Computed values

## 2H-AlN, S atom occupying a N lattice site (S_N), charge 0, spin 1/2, about Cs symmetry, nucleus: N with 4 Al at 1.86 to 1.90 Å, 1.88 Å from the atom with the most spin, mean of 2 alike
r2SCAN on HSE06 geometries results
¹⁴N quadrupole coupling constant e²qQ/h: -0.47 MHz
site spin magnetisation (Voronoi-cell integration): 0.058 electrons

## α-GaN, Pt atom occupying a Ga lattice site (Pt_Ga), charge +2, spin 1/2, about Cs symmetry, nucleus: N with 4 Ga at 1.92 to 1.96 Å, 4.91 Å from the atom with the most spin, mean of 2 alike
r2SCAN on HSE06 geometries results
¹⁴N quadrupole coupling constant e²qQ/h: 0.18 MHz
site spin magnetisation (Voronoi-cell integration): 0.027 electrons

## BN (F-43m), N on B's site, charge -1, spin 1/2, about Cs symmetry, nucleus: N with 2 N at 1.43 Å, part of the defect, 1.9 Å from the atom with the most spin
r2SCAN on HSE06 geometries results
¹⁴N quadrupole coupling constant e²qQ/h: -8.65 MHz
site spin magnetisation (Voronoi-cell integration): 0.406 electrons